Computed values

Q: What does DFT (PBEsol) give for Al4P3As (Pm)?
A: The G$_{H}$ is 42.21 GPa, the Hill Young's modulus E$_{H}$ is 108.3 GPa, the polycrystalline Poisson's ratio ν (Hill average) is 0.282 and the H$_{V}$ (empirical estimate) is 6.374 GPa.

Task: estimate the DFT (PBEsol) result for IrGa$_{3}$(1 0 0) (P4$_{2}$/mnm, tetragonal) (16.2 Å film).
Answer: average nearest-neighbor distance 2.439 Å, geometric slab thickness excluding atomic radii 15.23 Å and min. internuclear distance 2.369 Å

Q: What does DFT (PBEsol) give for RbLaS2 (rubidium lanthanum sulfide) (R-3m)?
A: The enthalpy of formation is -1.92 eV per atom.

Q: What does DFT (PBE) give for ordered Ga$_{0.5}$Al$_{0.5}$N(1 0 0) (Pmn2$_{1}$, orthorhombic) (4.8 Å film)?
A: The ionization potential is 5.45 eV.

Task: estimate the DFT (r2SCAN) result for a substitutional Sb impurity at the Si site (SbSi) (site 1 of 5) in SnSi$_{5}$Ge$_{5}$C (Pm, monoclinic) (1 in 10).
Answer: N(E) within ~0.4 eV of E$_{F}$ 0.112 states/eV per atom

Task: estimate the PET-OMat-S+D3(BJ) (machine-learned potential) result for a neutral Li antisite on the Mg site (LiMg) in Nowotny–Juza LiMgAs (48-atom cell, from the pure elements).
Answer: energy of formation 0.53 eV

Task: estimate the DFT (r2SCAN) result for a sheet of Ge4Se3S.
Answer: CBM depth below vacuum 3.15 eV

Q: What does DFT (PBEsol) give for a substitutional In impurity at the Zn site (InZn) (next to 3 S and 1 Te) in ordered ZnS$_{0.5}$Te$_{0.5}$ (R3m, rhombohedral) (1 in 14)?
A: The ΔE$_{sub}$ is 0.84 eV.